Q: What does r2SCAN give for K3Ag3As2 (R-3m)?
A: The low-frequency dielectric constant is 12.2.

Q: What does PBEsol give for As1 Ga1 Sr1 (P3m1, #156) (remark: doubtful)?
A: The low-frequency dielectric constant is 26.3.

Task: estimate the r2SCAN result for Br6 Hf1 K2 (C2/m, #12) (cell parameters taken from Tl$_2$HfBr$_6$).
Answer: low-frequency dielectric constant 8.0

Task: estimate the PBEsol result for Sr2Ga2Al2Te5S3 (P1).
Answer: low-frequency dielectric constant 11.9

Task: estimate the PBEsol result for Ca1 Cd1 O8 Sn3 (Cm, #8) (cell parameters taken from SrCaSn$_3$O$_8$).
Answer: low-frequency dielectric constant 12.2

Task: estimate the r2SCAN result for Ba1 Hf1 La1 O6 Sc1 (R3, #146).
Answer: low-frequency dielectric constant 17.8

Q: What does PBEsol give for CsTiO6I (P312)?
A: The low-frequency dielectric constant is 10.2.

Q: What does PBEsol give for ordered In$_{0.25}$Ga$_{0.75}$N (Pmm2, #25) (remark: doubtful)?
A: The low-frequency dielectric constant is 11.8.

Task: estimate the PBEsol result for AgAuAl2O4 (P-6m2).
Answer: low-frequency dielectric constant 11.8

Q: What does r2SCAN give for Hg1 O2 Sr1 (P6$_3$/mmc, #194)?
A: The low-frequency dielectric constant is 6.9.

Task: estimate the PBEsol result for Ge1 Hf1 O8 Si2 (Cmm2, #35).
Answer: low-frequency dielectric constant 33.8

Q: What does r2SCAN give for Ba2 H2 S1 (P-3m1, #164) (at p = 6 GPa)?
A: The low-frequency dielectric constant is 9.0.

Q: What does PBEsol give for FrHO (Cmc21)?
A: The low-frequency dielectric constant is 13.6.

Task: estimate the PBEsol result for Al1 F6 Y1 (Fm-3m, #225).
Answer: low-frequency dielectric constant 5.4

Task: estimate the PBEsol result for monoclinic Cu$_2$SiS$_3$ (ε_[001] = +3.6%, uniaxial) (remark: doubtful).
Answer: low-frequency dielectric constant 11.9

Q: What does r2SCAN give for F6 Pb1 Pd1 (R-3, #148) (+2% biaxial strain parallel to (0001))?
A: The low-frequency dielectric constant is 10.0.